Task: estimate the rev-vdW-DF2//r2SCAN+rVV10 result for the reaction O(surface) + H2S(g) → S(surface) + H2O(g) on initially bare tetragonal SrTiO3(001), TiO2-ended, after replacing 9.9 O per nm² by S (1.21 nm² cell) (remark: not checked against measurements; a rebuilt layer, which a real surface needn't reach).
Answer: integral reaction energy at this coverage, averaged from zero coverage 0.15 eV and mean energy change of the reaction on going from 7.4 nm⁻² to this coverage 0.13 eV

Q: What does G0W0@ωB97X-D3(BJ)//ωB97X-D3(BJ) give for gaseous RuCpCl (name: chloro(cyclopentadienyl)ruthenium) (remark: not checked against measurements)?
A: The binding energy of occupied level 7, counted from the highest, with levels of like energy grouped is 13.9 eV, the binding energy of occupied level 8, counted from the highest, with levels of like energy grouped is 14.1 eV, the binding energy of occupied level 9, counted from the highest, with levels of like energy grouped is 15.0 eV, the binding energy of occupied level 10, counted from the highest, with levels of like energy grouped is 18.6 eV, the binding energy of occupied level 11, counted from the highest, with levels of like energy grouped is 19.0 eV and the binding energy of occupied level 12, counted from the highest, with levels of like energy grouped is 23.3 eV.

Task: estimate the HSE06 ΔSCF result for the mean line of the regular O atoms inside the amorphous Al2O3 in a stack of Al2O3 on gallium-terminated (001) GaSb (remark: one small model of the interface).
Answer: O 1s core-level energy below the GaSb valence band maximum, with one-point calibration to experiment 531.88 eV

Task: estimate the LAK on r2SCAN geometries result for an O atom (bonded to 3 In and 1 Zn; 2.49 Å from the defect) at an O vacancy holding one H (charge -1; as H on metal; the missing O was bonded to 4 In; nearest metals In at 1.7 Å, In at 1.8 Å, In at 2.2 Å, In at 2.4 Å and Zn at 3.2 Å) in amorphous In-Ga-Zn oxide (In:Ga:Zn = 5:1:3) (remark: such values missed their lab check; a learned potential made the glass; it may ionize in a larger cell; metals trap two of the electrons, and in HSE06 such forms are almost never as stable as charge +1).
Answer: oxygen-17 quadrupolar coupling C_Q 1.78 MHz

Task: estimate the optB86b-vdW on r2SCAN geometries result for Na migration by the interstitial mechanism in Ta4N5 [I4/m] (remark: not checked against measurements; a lower path may be missing).
Answer: activation energy for migration in the [001] direction 5.64 eV, upper bound on the 3D migration barrier 5.74 eV and solution energy at the highest saddle point, relative to bulk Na 6.04 eV

Task: estimate the HSE06 on r2SCAN+rVV10 geometries result for tetragonal (P42/nmc) HfO2 with Sc on 6.25% of the cation sites and W on 3.12% of the cation sites (stress-free, one quasi-random Hf29Sc2WO64 cell) (remark: not checked against measurements).
Answer: offset of the highest occupied level from that of the polar Pca2_1 phase, aligned at the anions -0.14 eV and conduction band minimum relative to that of the polar Pca21 phase (aligned at the anions) 0.17 eV

Task: estimate the DD-PBE0 on HSE06 geometries result for Sc on Sn's site in rutile SnO2 [P42/mnm] (charge 0, spin 1/2, about Cs symmetry, nucleus: O with 2 Sn at 2.03 to 2.05 Å and 1 Sc at 2.09 Å, 2.95 Å from the atom with the most spin, mean of 2 alike).
Answer: isotropic ¹⁷O hyperfine constant A_iso -3.76 MHz, electron–nuclear dipolar coupling constant T for ¹⁷O (A∥ = A_iso + 2T) -4.27 MHz, ¹⁷O quadrupole coupling constant 4.99 MHz and N↑ − N↓ in the atom's Voronoi cell 0.023 electrons

Task: estimate the DFT (PBEsol) result for RuAl(110)/SiO2(0001) coincidence interface (α-quartz, O-terminated), Mg on Al site (one solute atom per 1.26 nm², matched at 10:6 surface cells, rotated by 0°, SiO2 strained by 1.1% and -1%) (remark: the same calculation in r2SCAN missed its lab check; an idealized interface, with no sites tried inside the SiO2; the partner has distorted; the interface was relaxed in a higher electronic state; the conductor would break within itself first; the fracture surfaces are metastable; the bare oxygen-rich face may have a lower form).
Answer: solute-induced change in the work of separation per solute atom in the Rice-Wang model, solute on the RuAl side after fracture (negative = embrittling) 0.04 eV

Task: estimate the r2SCAN ΔSCF on r2SCAN+rVV10 geometries result for a C atom (bonded to 2 H, C and Al; one of 3 alike) of intact adsorbed AlEt3 on Si(100)-(2×1):H,NH2 with one of each on every dimer and all NH2 along the same edge of the row (coverage 0.85 per nm²) (remark: not checked against measurements).
Answer: C 1s BE shift from C bound to 2 H, C and Al in gas-phase TEAl -2.11 eV, initial-state effect on the C 1s BE shift, referenced to C with 2 H, C and Al neighbours in gas-phase triethylaluminium -1.01 eV and final-state relaxation contribution to the C 1s XPS shift relative to C bonded to 2 H, C and Al in the gas-phase AlEt3 molecule -1.10 eV

Task: estimate the HSE06 hybrid DFT result for the Sc_Al–V_Al pair in AlN (charge -1, spin 1, about Cs symmetry, nucleus: N with 2 Al at 1.79 Å and 1 Sc at 1.96 Å, 3.29 Å from the atom with the most spin).
Answer: a_iso(¹⁴N) 5.51 MHz, nitrogen-14 anisotropic hyperfine parameter (A∥ − a)/2 2.93 MHz, quadrupolar coupling constant C_Q for nitrogen-14 -1.50 MHz, asymmetry parameter of the electric-field-gradient (EFG) tensor 0.75, N↑ − N↓ in the atom's Voronoi cell 0.125 electrons and N_s↑ − N_s↓ in the atom's PAW sphere 0.005 electrons

Task: estimate the r2SCAN+rVV10 result for a polar Pca2_1 Hf0.5Zr0.5O2(001) slab between two IrAl(110) electrodes held at the same potential (8 cation planes thick, ordered alloy, CsCl-type IrAl strained to fit the film, abrupt single-domain model, polarization counted from cubic fluorite, polarized from bottom to top, with one O moved from the film's outermost layer into the electrode at the top interface, one per 79 Å², neutral cell) (remark: not checked against measurements; an electrode reconstructed; the defect may be spread over several sites).
Answer: defect-to-bottom-electrode electron transfer (Bader, electrode atoms only) -0.12, net electrons gained by the top electrode's host atoms from the defect (QTAIM) -0.64, AIM charge of the moved O -1.60 e and z-depth of the moved O relative to the electrode's first metal plane (positive into the electrode) 1.17 Å

Task: estimate the RPBE on r2SCAN geometries result for potassium diffusion by exchange with a vacancy in V2N [P-31m] (on V's site, paired with a vacancy of V) (remark: the same calculation in r2SCAN missed its lab check).
Answer: activation energy of diffusion at a fixed vacancy concentration 1.70 eV